DFT results

Ag₂GeSeTe₂ (Cmc2₁, orthorhombic) by PET-MAD-S 1.6 (machine-learned potential) -> volume 29.4 Å³/atom